DFT results

Calculations on the initial uptake of bis(ethylcyclopentadienyl)ruthenium after the inhibitor tris(dimethylamino)(methyl)silane (100 Pa; a full layer wherever it stays) on bare Cu(111) versus methylated amorphous SiO2 (a model of SiOCH), with 2.8 Si-CH3 and 1.4 OH per nm² (precursor partial pressure 10 Pa) with transition-state theory on rev-vdW-DF2//r2SCAN+rVV10 (no better than guessing on published processes) (remark: this method missed its lab check on sticking probabilities; first steps on ideal surfaces, not a film's selectivity; one patch of a glass that a learned potential made; the limits are for a further step that takes 1 s or no time; the slab may have a lower form; this approach missed its lab check on selectivity; uptake on Cu(111) may be too high) yield a lower limit of log10 of the uptake rate on Cu(111) over that on SiOCH (150 °C) of 22.1, a lower limit of log10 of the uptake rate on Cu(111) over that on SiOCH (250 °C) of 17.0, a lower limit of log10 of the uptake rate on Cu(111) over that on SiOCH (350 °C) of 13.6, a upper limit of log10 of the uptake rate on Cu(111) over that on SiOCH (150 °C) of 24.3, a upper limit of log10 of the uptake rate on Cu(111) over that on SiOCH (250 °C) of 18.7 and a upper limit of log10 of the uptake rate on Cu(111) over that on SiOCH (350 °C) of 15.1.